DFT results

LAK on r2SCAN geometries gives an In atom (neighbours O at 2.07, 2.09, 2.15, 2.26 and 2.27 Å; nearest metal Zn at 3.09 Å; 5.61 Å from the defect) at an O vacancy (charge +1; the missing O was bonded to 2 In and 1 Ga; nearest metals In at 2.0 Å, In at 2.1 Å, Ga at 2.3 Å, Ga at 3.5 Å and In at 3.8 Å) in a-InGaZnO4 (cooling rate 270 K/ps) (remark: not checked against measurements; a learned potential made the glass; the isotropic part lacks core polarization; this form is never the stable one in HSE06) a ¹¹⁵In isotropic hyperfine coupling constant of 46.4 MHz, a principal hyperfine parameter Aii of ¹¹⁵In (smallest in magnitude) of 44.2 MHz, a principal value of A(¹¹⁵In) with the second-largest magnitude of 44.7 MHz and a principal ¹¹⁵In hyperfine coupling constant of greatest magnitude of 50.1 MHz.